Simulation summary

| formula | space group | method | result |
|---|---|---|---|
| SrCaGe | P-62m | DFT (r2SCAN) | electric field gradient V_zz at Sr 6.81 ×10²¹ V/m²; EFG asymmetry parameter η at the Sr site 0.13; magnitude of the Sr quadrupole coupling constant 50.2 MHz; Sr NQR frequency ν_NQR (highest line) 8.36 MHz; electric field gradient V_zz at Ca 1.42 ×10²¹ V/m²; EFG asymmetry parameter η at the Ca site 0.28 |
| La2Pt4GeAs3 | P-4m2 | DFT (r2SCAN) | electric field gradient V_zz at La 1.69 ×10²¹ V/m²; EFG asymmetry parameter η at the La site 0.57; magnitude of the La quadrupole coupling constant 8.40 MHz; La NQR frequency ν_NQR (highest line) 1.74 MHz; electric field gradient V_zz at Ge -7.70 ×10²¹ V/m²; EFG asymmetry parameter η at the Ge site 0.00 |